First-principles data

Formula  Symmetry  Case  Method  Remark  Result
SnPbSSe  R3m  -  r²SCAN  doubtful: the gap is so narrow that the bands may be inverted  mean electron mass 0.17 electron masses
Al3Ti2N3O4  I-4m2  -  LDA  doubtful  density of states within about 0.4 eV of the Fermi level 0.330 states/eV per atom
hexagonal CsW₃O₉  #191  -  PBEsol  -  volume 14.0 Å³ per atom
Ga3O4  Fd-3m  on the lattice of Co3O4  LDA  -  density of states within about 0.4 eV of the Fermi level 0.202 states/eV per atom
monoclinic HfMoZr₂S₈  #12  -  MACE-MPA-0 (machine-learned potential)  -  volume 22.3 Å³ per atom
rhombohedral PbZn₆S₇  #160  -  LDA  -  mean electron mass 0.98 electron masses
hexagonal SnMoS₄  #187  +4.5% axial strain along [0001] at fixed cross-section  PET-OMat-S+D3(BJ) (machine-learned potential)  -  lowest optical phonon at the zone centre (negative if imaginary) 20.68 cm⁻¹
SrNi3Pb4O12  R3  -  r²SCAN  -  largest spin moment on one atom 1.640 μB